[HSE06] ordered InTe0.4Se0.4S0.2 [R3m, no. 160]: computed energy band gap = 0.0 eV
[PBEsol] Cd5SSe4 [C2/m]: volume = 22 Å³ per atom
[PBEsol] IrNi [I41/amd, no. 141], (100) surface plane, 3.6 Å slab: density of states within about 0.2 eV of the Fermi energy = 2.018 states/eV per atom
[optB86b-vdW] Fe3As [P63/mmc, no. 194], (10-10) surface plane, 4.3 Å slab: computed energy band gap = 0.0 eV